Computed values

compound  symmetry  case  functional  result  expt.
Cu2BrI  R3m  -  GFN1-xTB (tight binding)  frequency of the lowest Γ-point optical mode (negative values denote imaginary frequencies) 44.01 1/cm  -
AlInN2  P-6m2  -  PBE+D3(BJ)-ATM+SOC  calculated Eg^dir 1.355 eV  Al0.5In0.5N (alloy, wurtzite, P63mc): optical gap 2.56 eV (film, sputtered on sapphire, degenerate n-type 10^20-10^21 cm-3, Burstein-Moss shifted)
molybdenum diselenide  -  two-dimensional crystal  revPBE  calculated band-gap energy 1.6 eV  -
Er3Nd5CoGa3  P63mc  -  GGA-PBE  volume 27 Å3/atom  -